With r2SCAN, we obtain for BaSrHfZrO6 (space group P21) an average phonon frequency of the Ba atoms of 108 cm-1, an average phonon frequency of the Sr atoms of 110 cm-1, an average phonon frequency of the Hf atoms of 165 cm-1, an average phonon frequency of the Zr atoms of 236 cm-1 and an average phonon frequency of the O atoms of 376 cm-1.